Calculated properties

O interstitial near the amorphous HfO2/amorphous InGa3Zn2O8 interface, 5.9 Å into the amorphous InGa3Zn2O8 from interface 1, bonded to 1 Ga + 1 O + 1 Zn at charge 0, bonded to 3 Ga at charge -2 by DFT-HSE06 (remark: one site in one model) => total spin moment in charge state 0 0.00 Bohr magnetons, minimum bond length at the O atom (O–O bond), charge state 0 1.444 Å, intrinsic atomic orbital charge, O atom, q = 0 -0.53 e
reaction Ti(CH3)2Cp2* → Ti(cyclo[CCHCHCHCH])(CH3)2(Cp)* + H* on Si/Ti-terminated C54-TiSi2(131) (axes a < b < c) by RPBE//rev-vdW-DF2 (remark: this method puts whole depositions too far uphill; an adsorbate's ring lies on the surface, and has nearly left its metal) => energy of reaction with all species adsorbed separately 0.65 eV
amorphous oxide of Ga and Zn in the atomic ratio 1:5, O atom (neighbours Zn at 1.87 Å (which has 4 O), Zn at 1.91 Å (4 O), Zn at 2.01 Å (4 O), Zn at 2.02 Å (4 O)), undefected host, quenched structure no. 6 by HSE06 ΔSCF on r2SCAN geometries (remark: not checked against measurements; a learned potential made the glass) => O 1s core-level binding energy shift relative to the O average in the defect-free film 0.13 eV
SiO2 (silica) [P4_12_12, No. 92], low-cristobalite structure, pulled along [100], all other stress components zero by HSE06 on r2SCAN geometries (remark: the same calculation in r2SCAN missed its lab check) => estimated ideal tensile strength σ_ideal at the r2SCAN peak-stress strain 50.8 GPa
sulfur vacancy with an added hydrogen atom near the interface of amorphous HfO2 deposited on monolayer MoS2, 1.5 Å from interface 1 in monolayer MoS2 by TASK (remark: one site in one model; shallow levels aren't counted; the passivant doesn't stay bonded at the defect; its depth differs with its charge; a broken-symmetry spin state) => ground-state charge for an electron chemical potential at the VBM of monolayer MoS2 1 e, stable charge state with the Fermi level at the conduction band minimum of monolayer MoS2 -1 e
the reaction N2H4* → NH2NH* + H* on Ir(211) precovered with 1.6 (Cp) per nm², 1.82 nm² cell by optB88-vdW//rev-vdW-DF2 (remark: the same calculation in rev-vdW-DF2 missed its lab check on clean surfaces' barriers) => ETS − EIS, with the adsorbed reactant as initial state 0.59 eV, reverse barrier height, Eb,rev, from products at infinite separation on the surface 1.28 eV
reaction Co(acac)2* → Co(CH3C(O)CHC(CH2)O)(acac)* + H* on Co/Si-terminated CoSi(100) precovered with 6.4 Cl per nm², 1.56 nm² cell, acac: acetylacetonate by harmonic transition-state theory on rev-vdW-DF2 (remark: this method missed its lab check on clean surfaces' barriers; any barrier to entering the layer is left out; may be too fast, as any rise to the separated fragments isn't counted) => log10 of the probability of reaction per impinging gas molecule at 300 °C, provided the layer does not block it -8.5
H_O in a-InMgO (In:Mg = 5:1), averaged over sites by DD-PBE0 (remark: a learned potential made the glass; not checked against measurements; only 6 of 12 sites gave a value; leaves out levels buried in the valence band, so may be too shallow; some of its traps are shallow in r2SCAN, and may ionise in a larger cell) => EKS − E_CBM for the filled defect level, q = -1 -1.24 eV
a shorted capacitor of tetragonal (P4mm) PbZr0.5Ti0.5O3 (001) between SrO-ended SrVO3(001) electrodes, 17 cation planes thick, ending in (Zr,Ti)O2, ordered alloy, cubic perovskite SrVO3 strained to fit the film, abrupt single-domain model by r2SCAN+rVV10 (remark: this method missed its lab check; sensitive to spin; carriers spilled into the film in r2SCAN+rVV10, so barriers and fields reflect a pinned band edge, not the interface; includes any change in the interface's bonding) => electron barrier with polarization pointing away from the electrode minus that with it pointing toward the electrode 1.98 eV, effective screening length λ_eff 0.135 Å
ordered Hf0.5Zr0.5O2 [Pc, No. 7], (H_i–Al_Zr) defect complex, total spin moment of 1 μB in the -1 charge state and 0 μB in the -2 charge state, with a metastable structure in the -1 charge state by DD-r2SCAN + one-dimensional multiphonon theory with HSE06 coupling (remark: one charge is never the lowest (negative U); such values missed their lab check badly, and real capture can be far faster) => σn (direct multiphonon, 300 K, q = -1) 8.2e-18 cm²
HCl-mediated In–O bond scission in the In2O3 model cluster InF2(H2O)-OIn(OH)2(H2O) in water, 3 additional explicit water molecules, 1 M preassociated etchant, incoming ligand binds to the metal first by ωB97M-V/SMD//B3LYP-D4 (remark: this method missed its lab check; the metal has fewer neighbors than in many solids, so may react far more easily than its film; the metal may hold too few waters; ωB97M-V's barriers on metals are below measured ones; forms with a further bridge, which can be much lower, were left out) => ΔG‡ component at 25 °C from the electronic energy in vacuum 43.0 kJ mol⁻¹, implicit-solvent correction to the activation free energy at 25 °C -3.7 kJ mol⁻¹, ΔZPE‡ at 25 °C -2.7 kJ mol⁻¹, thermal enthalpy component of the free energy barrier at 25 °C -2.8 kJ mol⁻¹, entropy correction (-TΔS) to the Gibbs activation energy at 25 °C 5.2 kJ mol⁻¹
Nb on Hf's site in a stack of monoclinic HfO2(010) between Mo(110) electrodes with 5.6 more O per nm², 10.5 Å from the electrode's outer plane at interface 2, in the monoclinic HfO2, at a site bonded to 7 O, 9.4×10¹³ per cm² by DFT-HSE06 (remark: one site in one model; a hybrid's energy for a metal is a doubtful reference; not checked against measurements) => formation energy at the electrode's Fermi level (against bcc Nb and hcp Hf) 3.32 eV
gaseous InHMe, name: hydrido(methyl)indium by binary-encounter-Bethe (BEB) theory on G0W0 levels//ωB97X-D3(BJ) (remark: not checked against measurements) => Maxwellian-averaged ionization rate coefficient at an electron temperature of 2 eV 6.7e-16 m³/s, Maxwellian-averaged ionization rate coefficient at an electron temperature of 3 eV 3.6e-15 m³/s, Maxwellian-averaged ionization rate coefficient at an electron temperature of 5 eV 1.7e-14 m³/s, Maxwellian-averaged ionization rate coefficient at an electron temperature of 10 eV 7.1e-14 m³/s
fluorinated (111) surface of cubic bixbyite In2O3, 3.4 F atoms/nm², reaction In(N2H4)* + 3 F* → In vacancy + InF3(N2H4)(g) at a top In atom (originally bonded to 3 O and 3 F), cell area 1.78 nm² by ωB97M-V//r2SCAN+rVV10 (remark: not checked against measurements; a state may be metastable) => energy required for desorption of the etch product 6.05 eV
C-type yttrium oxide, (Si_Y–Si_Y) defect complex, charge +2, on the Y site with 6 O at 2.25 to 2.33 Å, atom: O with 1 Si at 1.69 Å and 3 Y at 2.43 to 2.54 Å, 1.7 Å from the defect by HSE06 ΔSCF on r2SCAN geometries (remark: such values missed their lab check) => O 1s core-electron binding energy shift (ΔCEBE) relative to the pristine lattice 1.68 eV
Mo2C [Pbcn], B migration by the interstitial mechanism, at the highest saddle for diffusion within the (010) plane, B next to 1 C, host C displaced off the lattice sites by DFT-r2SCAN (remark: rough, from a coarse k-mesh) => trace of the relaxation volume tensor 9.6 Å³
clean Ru(0001), band of the Ti-N stretch of N bonded to two C and Ti (one mode per cell) at the reacting site after the step Ti(NMe2)4 → Ti(NMe2)3* + NMe2*, simulation cell of 1.0 nm² by DFT-PBEsol (remark: the product may have lower forms) => average length of the stretching bonds 1.926 Å
amorphous 1:1:4 indium-gallium-zinc oxide, Zn atom (bonded to 4 O; 2.51 Å from the defect) at an O vacancy holding one H (charge -1; as H on metal; the missing O was bonded to 1 In and 2 Zn; nearest metals Zn at 1.6 Å, Zn at 1.8 Å, In at 1.8 Å, In at 2.8 Å and Zn at 2.8 Å) by LAK on r2SCAN geometries (remark: such values missed their lab check; a learned potential made the glass; metals trap two of the electrons, and in HSE06 such forms are almost never as stable as charge +1) => ⁶⁷Zn quadrupole coupling constant (C_Q) -18.8 MHz
gas-phase dissociation ScEt2(NH2)⁻ (rearranged) → ScEt(NH2)⁻ + C2H5 by ωB97M-V//ωB97X-D3(BJ) (remark: not checked against measurements) => ΔE of dissociation at 0 K 2.37 eV
reaction CoCp(CO)2(g) + 12 N2O(g) → Co(s) + 7 CO2(g) + 5/2 H2(g) + 12 N2(g) by r2SCAN+rVV10//rev-vdW-DF2 (remark: this method missed its lab check, putting depositions too far uphill) => electronic reaction energy ΔEr -29.72 eV, Gibbs reaction energy at 200 °C, all gases at 1 bar each -36.22 eV, Gibbs reaction energy at 300 °C, all gases at 1 bar each -37.38 eV, Gibbs reaction energy at 400 °C, all gases at 1 bar each -38.57 eV
corundum (alumina), (V_O–N_O) defect complex, total spin moment of 0 μB in the +3 charge state and 1 μB in the +2 charge state, with a metastable structure in the +2 charge state by DD-r2SCAN (remark: it has rearranged away from the named sites) => offset ΔQ of the potential energy curve minima for charge states +3 and +2 6.16 amu^½ Å, largest shift in atomic position between the relaxed +3 and +2 charge states 1.36 Å
cubic Rh [Fm$\bar{3}$m], pair of substitutional chlorine (replacing rhodium) and interstitial oxygen atoms, supercell of 108 sites, d$_{pair}$ = 3.10 Å, no host neighbors in common, CN(O–Rh) = 4 by DFT-r2SCAN (remark: not checked against measurements; the interaction reaches far, so further shells and periodic images may matter) => binding energy (positive for attraction) 0.308 eV
interstitial W in a-SiN:H with 20 at.% H, EF = E_CBM − Eg/2 by PBEsol on r2SCAN geometries (remark: not checked against measurements; the glass is a bond-switching model; no lower charge was tried) => preferred charge state 0.00 e
β-Si3N4(0001) with 6.0 F and 6.0 NH per nm², C atom (bonded to 3 H and Al; one of 3 alike) of intact adsorbed AlMe3, coverage 0.67 × 10¹⁴ cm⁻² by PBEsol ΔSCF on r2SCAN+rVV10 geometries (remark: its lab check passed, but had no case like this; at best metastable, as a reacted form is lower) => EB(C 1s) (adsorbate-free surface E_vac = 0, calibrated to one experimental line) 288.22 eV